Computed values

tetragonal Co4 Ge1 Mn2 Si1 (space group P4/mmm), (001)-plane biaxial strain: -1% | PBEsol | mean density of states in a window of roughly ±0.2 eV centred on E_F: 0.309 states/eV per atom | spin polarization near the Fermi level: 94.21 % | max. atomic spin moment m_s: 3.041 Bohr magnetons | strain energy: 1.918 meV/atom | average in-plane stress (tensile positive): -2.945 GPa
trigonal Ag1 Ir2 Rh3 (space group P3m1) | SCAN+rVV10 | mean density of states in a window of roughly ±0.2 eV centred on E_F: 1.087 states/eV per atom
orthorhombic Cu1 Ir1 Mo1 W1 (space group Pmm2) | r²SCAN | mean density of states in a window of roughly ±0.2 eV centred on E_F: 0.637 states/eV per atom | ⟨v_F⟩: 4.292 10⁵ m/s
monoclinic Ta5 W2 (space group C2/m), (001)-plane biaxial strain: -1.5% | HSE06 | mean density of states in a window of roughly ±0.2 eV centred on E_F: 0.710 states/eV per atom | strain energy: 9.859 meV/atom | average in-plane stress (tensile positive): -6.161 GPa
cubic Hf1 Ni4 Pt1 (space group F-43m), +2.25% [001]/[110] shear strain | PBEsol | mean density of states in a window of roughly ±0.2 eV centred on E_F: 1.005 states/eV per atom | strain energy: 2.215 meV/atom | shearing stress: 2.557 GPa
monoclinic La1 Ru1 Si1 Sn1 (space group P21/m), constrained to the LaRuGeSi lattice | SCAN | mean density of states in a window of roughly ±0.2 eV centred on E_F: 0.347 states/eV per atom
Ta6FeAlGa (space group P-6), +1% uniaxial strain along [0001] | PBEsol | mean density of states in a window of roughly ±0.2 eV centred on E_F: 0.595 states/eV per atom | strain energy: 0.579 meV/atom | uniaxial stress (+ tensile, − compressive): 1.296 GPa
BaSbAs (space group P21/m) | r²SCAN (remark: doubtful) | mean density of states in a window of roughly ±0.2 eV centred on E_F: 0.292 states/eV per atom